DFT results

| Crystal | Space group | Functional | Density [g/cm³] | Energy above competing phases [meV/atom] | Cohesive energy [eV/atom] | States at Fermi level [per eV per atom] |
|---|---|---|---|---|---|---|
| nickel ruthenium antimonide (Ni3RuSb3) | Cmcm, no. 63 | r²SCAN+rVV10 | 9.41 | 120 | 4.37 | 0.45 |
| scandium nickel indium silicide (Sc4Ni2In3Si) | Pmc2_1, no. 26 | r²SCAN | 5.81 | 77 | 4.32 | 0.59 |
| SrMoC | P-3m1 | r²SCAN | 5.63 | 502 | 4.63 | 0.37 |
| strontium niobium oxide (Sr3Nb5O15) | P4/mbm, no. 127 | r²SCAN | 5.24 | 31 | 6.58 | 0.11 |